First-principles data

When ScRhPt2 in #123 (+1% uniaxial strain parallel to [100]) is calculated with PET-OMat-S (machine-learned potential), the softest optical mode frequency at q = 0 (negative if unstable) is 117.1 1/cm. When Li2GeMoN4 in #82 is calculated with PBEsol, the softest optical mode frequency at q = 0 (negative if unstable) is 232.8 1/cm. We ran HSE06 on In3BP3Sb in Amm2 and found that its softest optical mode frequency at q = 0 (negative if unstable) is 56.73 1/cm. When GaAl2P3 in #44 (-2% uniaxial strain parallel to [100]) is calculated with r2SCAN, the softest optical mode frequency at q = 0 (negative if unstable) is 121.2 1/cm, the lattice thermal conductivity (κxx + κyy + κzz)/3 at 300 K is 47.64 W m-1 K-1 and the direction-averaged lattice contribution to the thermal conductivity at 300 K with every element isotopically pure is 48.93 W m-1 K-1. When InGeTe2 in #166 (-0.5% uniaxial strain parallel to [1-100]) is calculated with PBEsol, the softest optical mode frequency at q = 0 (negative if unstable) is 68.00 1/cm. We ran r2SCAN on ThCr2Si2-type SrCo2Si2 and found that its softest optical mode frequency at q = 0 (negative if unstable) is 153.8 1/cm. When Ba2SrPbPt2O6 in #8 (-1.6% equibiaxial strain in (010)) is calculated with SevenNet-l3i5 (machine-learned potential), the softest optical mode frequency at q = 0 (negative if unstable) is -29.20 1/cm. We ran r2SCAN on Ag2ZrTeO6 in #146 and found that its softest optical mode frequency at q = 0 (negative if unstable) is 74.31 1/cm. When MnGe in P213 (at 10 GPa) is calculated with CHGNet 0.3.0 (machine-learned potential), the softest optical mode frequency at q = 0 (negative if unstable) is 105.5 1/cm. When Ti2GaGe3 in #38 (+1.6% equibiaxial strain in (001)) is calculated with r2SCAN, the softest optical mode frequency at q = 0 (negative if unstable) is 98.32 1/cm. We ran PET-OMAD-S (machine-learned potential) on ordered Mg0.5Cd0.5O in #122 and found that its softest optical mode frequency at q = 0 (negative if unstable) is 94.63 1/cm, its lattice thermal conductivity (κxx + κyy + κzz)/3 at 300 K is 13.64 W m-1 K-1, its lattice thermal conductivity perpendicular to the c axis at 300 K is 13.81 W m-1 K-1, its c-axis component of the lattice thermal conductivity tensor at 300 K is 13.30 W m-1 K-1 and its direction-averaged lattice contribution to the thermal conductivity at 300 K with every element isotopically pure is 14.23 W m-1 K-1. We ran PBEsol on Cd5Cu in #164 and found that its softest optical mode frequency at q = 0 (negative if unstable) is 18.88 1/cm.